Simulation summary

Q: What does r2SCAN meta-GGA give for a (0001) slab of κ-Zr9Mo4O3 (top layer Zr3Mo3, then 3 Zr)?
A: The work function is 3.89 eV.

Q: What does r2SCAN meta-GGA give for a (110) slab of triclinic CaGe2O5 (top layer 2 O, then O)?
A: The surface energy is 0.69 J/m2.

Task: estimate the r2SCAN+rVV10 result for a (0001) slab of silver(I) triflate (R-3, no. 148) (top layer 3 F, then C, from the bulk band edges).
Answer: E_vac − E_CBM 3.54 eV

Q: What does r2SCAN+U give for the (11-1) surface of NiSb2F8 (C2/c) (ending in half a plane of F over Sb)?
A: The μ_loc (topmost Ni atoms) is 1.74 Bohr magnetons.

Q: What does r2SCAN meta-GGA give for the (001) surface of CaIr2B2 (Fddd) (ending in Ir over CaB2)?
A: The outward displacement of the outermost Ir atoms relative to the slab centre is -0.20 angstrom.

Task: estimate the r2SCAN+rVV10 with HSE06 band edges result for interstitial B in 2H-WS2 (P63/mmc) (remark: further charges may be stable).
Answer: number of unpaired electrons per defect of charge +2 1, number of unpaired electrons per defect of charge +1 0.00, number of unpaired electrons per defect of charge 0 1 and number of unpaired electrons per defect of charge -1 0.00

Q: What does r2SCAN with HSE06 band edges give for H(i) in cubic perovskite strontium metasilicate (in the growth regime where the defect forms most readily) (remark: further charges may be stable)?
A: The defect formation energy at the valence band maximum (q = +1) is -0.46 eV and the defect formation energy at the valence band maximum (q = -1) is 7.94 eV.

Task: estimate the r2SCAN meta-GGA result for a (110) slab of NiIrO4 (Cmmm, no. 65) (top layer Ni, then O and, on the other side, top layer O, then O and Ir).
Answer: averaged surface energy E_surf 1.84 J/m2 and mean tensile surface stress τ (in-plane average) -1.2 N/m

Q: What does r2SCAN meta-GGA give for the (311) surface of La5B2N6 (C2/m) (ending in LaB over N)?
A: The isotropic surface stress f (tensile positive) is 1.1 N/m.

Q: What does RPA+ on r2SCAN's orbitals give for Va(Na) migration in rocksalt sodium iodide (q=-1)?
A: The Em (shortest jump, 4.57 Å) is 0.53 eV.

Task: estimate the r2SCAN+U on a learned potential's paths result for Ni migration by the interstitial mechanism in Ni2SiO4 (Pnma) (charge: 2, path: the easiest).
Answer: migration barrier 0.83 eV

Q: What does r2SCAN meta-GGA give for Va(Re)^0 in HfReSi (P-62m, no. 189) (rhenium-rich environment)?
A: The formation energy before relaxation is 2.88 eV and the total magnetic moment change ΔM is 0.0 Bohr magnetons.